Ga₃AlP₄ (Amm2, No. 38), under biaxial strain of +1.5% in the (001) plane; PBEsol; maximum first-shell bond length around aluminum: 2.374 angstrom; lattice strain Δd/d0 of the (001) planes: -1.410 %